Computed values

Sc4Si7 (P-6m2, no. 187), wavelength: 633, thickness: 10 by PBEsol, for the best-conducting or the mean polarisation (remark: above a zero of ε1 at 3.09 eV that is too damped to count) → energy of the lowest plasmon for the best-conducting or the mean polarisation 16.61 eV
SnTa4O11 (P2/c) by DFT-HSE06 → theoretical band gap 3.14 eV
AcVO4 (I4_1/a, no. 88) by DFT-r2SCAN → lattice thermal conductivity in its best direction at 600 K by the Boltzmann equation in r2SCAN 2.34 W/(m K)
Cu2HgSiSe4 (Pmn21) by DFT-r2SCAN → theoretical band gap 0.30 eV
CaNiCo2O6 (C2/m, no. 12) by DFT-r2SCAN → bulk modulus 132 GPa
Mn2TeS (Pmn21) by DFT-HSE06 → theoretical least direct gap 2.45 eV, theoretical band gap with spin-orbit coupling 2.38 eV
CsCuZnTiSe4 (Pc, no. 7) by HSEsol → volume 30.4 Å³ per atom
LiCo2 (Fd-3m) by DFT-r2SCAN → volume 12.5 Å³ per atom
Si2Te3 (C2, no. 5), temperature: 600, bands: hse06, carriers: electrons, doping: 19 by phonons at Γ and the response to a field (r2SCAN+rVV10) → static permittivity, as AMSET was given it 9.2, polar phonon's effective energy 25 meV
Ni2SiO4 spinel, temperature: 300 by Boltzmann equation in r2SCAN+U (remark: without scattering by spins) → mean lattice thermal conductivity in r2SCAN+U at 300 K 28.1 W/(m K), lattice thermal conductivity in its worst direction at 300 K by the Boltzmann equation in r2SCAN+U 28.06 W/(m K), ratio of the best direction's lattice thermal conductivity to the worst's at 300 K by the Boltzmann equation in r2SCAN+U 1.00
Ga4O3(AsO4)2 (P1, no. 1) by DFT-HSE06 → theoretical band gap 4.01 eV
Cd3MnO4 (Pmn21) by r2SCAN+U → volume 15.5 Å³ per atom
Mo2CrNiSi6P12 (P31m, no. 157), temperature: 300 by Boltzmann equation in PET-MAD, on a structure that the potential relaxed and DFT didn't → share of the lattice thermal conductivity that is tunnelling between modes at 300 K by the Boltzmann equation in a learned potential 8.07 %, share of the heat-carrying phonons' scattering that is by four-phonon collisions at 300 K by the Boltzmann equation in a learned potential 5.1 %, free path beyond which half of the heat is carried at 300 K by the Boltzmann equation in a learned potential 19.6 nm, lattice thermal conductivity along a at 300 K by the Boltzmann equation in a learned potential 5.44 W/(m K), lattice thermal conductivity along b at 300 K by the Boltzmann equation in a learned potential 5.44 W/(m K), lattice thermal conductivity along c at 300 K by the Boltzmann equation in a learned potential 1.03 W/(m K)
AgAlTeS (Cc) by r2SCAN+rVV10 → density 4.85 g/cm³, energy above competing phases 61 meV/atom, cohesive energy 3.74 eV/atom
Li2FeF4 (I4/mmm, no. 139) by r2SCAN+U → theoretical least direct gap 3.50 eV
Os3H (R-3c, no. 167) by r2SCAN, with independent particles → film's extinction coefficient k at 365 nm 4.19, film's refractive index n at 365 nm 3.61
LiSiON (Pca2_1, no. 29) by DFT-r2SCAN → bulk modulus 112 GPa
Al7Te10 (R32, no. 155) by Boltzmann equation in r2SCAN+rVV10 → share of the lattice thermal conductivity that is tunnelling between modes in r2SCAN with dispersion forces at 300 K 8.00 %, ratio of the best direction's lattice thermal conductivity to the worst's at 300 K by the Boltzmann equation in r2SCAN 1.43, lattice thermal conductivity in its worst direction at 300 K by the Boltzmann equation in r2SCAN 1.30 W/(m K), mean width of the phonons, as a share of their frequency, in r2SCAN with dispersion forces at 300 K 1.0 %, mean lattice thermal conductivity at 300 K by the Boltzmann equation in r2SCAN 1.49 W/(m K)
GeSi2P4 (I-42m, no. 121) by TASK → theoretical excess of the least direct gap over the band gap in TASK 0.48 eV
GeSi2O6(001) slab (P2_12_12_1, no. 19) by DFT-r2SCAN (remark: may be polar) → surface energy 2.21 J/m²
LiAl2PS2 (I-4m2) by DFT-r2SCAN → electronic permittivity by r2SCAN 4.87
Sr4CdSi7 (Fmm2, no. 42) by isotropic Eliashberg theory in r2SCAN → superconducting temperature by isotropic Eliashberg theory 6.7 K
LiFe2Ru6Al3(132) slab (Immm, no. 71) by DFT-r2SCAN → surface energy 2.39 J/m²
NaPd3Hg5 (P6/mmm, no. 191), element: Na by a learned potential, harmonic, on a structure that the potential relaxed and DFT didn't → lowest optical phonon at Γ (negative if imaginary) by a learned potential 33 cm⁻¹, highest phonon at Γ without the LO shift by a learned potential 233 cm⁻¹, lowest phonon among the waves that double the cell (negative if imaginary) by a learned potential 10 cm⁻¹, most imaginary phonon (negative, or 0 if there is none) by a learned potential 0 cm⁻¹, top of the phonon spectrum by a learned potential 233 cm⁻¹, mean phonon frequency by a learned potential 97 cm⁻¹